Simulation summary

HSE06 gives Na$_{3}$RbAg$_{2}$Bi$_{2}$ (space group Pm) a mass density of 5.214 g/cc, a mean nearest-neighbour (NN) spacing of 3.093 angstrom, a unit-cell edge length a of 6.164 angstrom, a lattice constant b of 5.972 angstrom, a length of lattice vector c of 6.962 angstrom and a conventional unit cell angle β of 101.7 °.

r2SCAN gives Ba2LuPO6 (space group Fm-3m) (remark: doubtful: two programs disagree under PBEsol) a mass density of 7.579 g/cc.

r2SCAN gives CdMg3ZnS2Te3 (space group Cm) a mass density of 4.083 g/cc, a mean nearest-neighbour (NN) spacing of 2.529 angstrom, a unit-cell edge length a of 14.37 angstrom, a lattice constant b of 4.313 angstrom, a length of lattice vector c of 10.58 angstrom and a conventional unit cell angle β of 120.1 °.

HSE06 gives AgGaSe2O8 (space group C2/m) a mass density of 4.532 g/cc, a mean nearest-neighbour (NN) spacing of 1.719 angstrom, a unit-cell edge length a of 8.294 angstrom, a lattice constant b of 5.396 angstrom, a length of lattice vector c of 7.591 angstrom and a conventional unit cell angle β of 88.96 °.